Computed values

Task: estimate the LAK on r²SCAN geometries result for an In atom (bonded to 5 O; 3.32 Å from the defect) at an O vacancy holding one H (charge -1; as H on metal; the missing O was bonded to 2 In and 1 Ga; nearest metals Zn at 1.7 Å, In at 2.0 Å, In at 2.5 Å, Zn at 3.0 Å and Ga at 3.5 Å) in a-InGaZnO<sub>4</sub> (cooling rate 270 K/ps) (remark: such values missed their lab check, which had only other elements; a learned potential made the glass; it may ionize in a larger cell; metals trap two of the electrons, and in HSE06 such forms are almost never as stable as charge +1).
Answer: quadrupole coupling constant C_Q of ¹¹⁵In 217 MHz

Task: estimate the r²SCAN with semicore states result for an In atom (bonded to 6 O at 2.05 to 2.47 Å) in amorphous In-Ga-Zn oxide (In:Ga:Zn = 2:2:1) (defect-free, quenched sample 8) (remark: such values missed their lab check, which had only other elements; a learned potential made the glass; the sign means little, as η is near 1).
Answer: quadrupole coupling constant C_Q of ¹¹⁵In 221 MHz